Computed values

compound & symmetry & theory & hull distance [meV atom⁻¹] & cohesive energy [eV/atom] & D_calc [g/cm³] \\
\hline
triclinic C18H12Br2MnN6 & P-1 & r2SCAN+rVV10 & 218 & 5.24 & 1.96 \\